DFT results

- β-SiC, Ir on the Si site, [defect] = 1×10²⁰ cm⁻³, q = +1, ignoring scattering from mobile carriers: PBEsol (partly with r2SCAN force constants) + T-matrix and Boltzmann transport (remark: the same calculation in r2SCAN missed its lab check on dopants that give free carriers; the defect's scattering is probably a little low; from a small supercell, whose images affect the defect strongly) mean phonon scattering rate at 2 THz due solely to defect-induced IFC changes 0.037 ns⁻¹, mean phonon scattering rate at 3 THz due solely to defect-induced IFC changes 0.22 ns⁻¹, mean phonon scattering rate at 4 THz due solely to defect-induced IFC changes 0.85 ns⁻¹, mean phonon scattering rate at 6 THz due solely to defect-induced IFC changes 10 ns⁻¹, mean phonon scattering rate at 8 THz due solely to defect-induced IFC changes 110 ns⁻¹, mean phonon scattering rate at 12 THz due solely to defect-induced IFC changes 51 ns⁻¹